Computed values

Within HSE06, ScAu4Sn (space group P6/mmm) is found to have a calculated band-gap energy of 0.0 eV.

Within DD-r2SCANH, RbMgAgTe2 (space group I-4m2) ([001] axis strained uniaxially by -1%) is found to have a calculated band-gap energy of 3.0 eV.

Within LDA, ordered Cs0.25Rb0.75O (space group C2) is found to have a calculated band-gap energy of 2.1 eV.

Within HSE06, Ca3Bi2 (space group P-3m1) (remark: doubtful: it relaxed to a cell whose proportions differ from the given one's by over 8%) is found to have a calculated band-gap energy of 1.0 eV.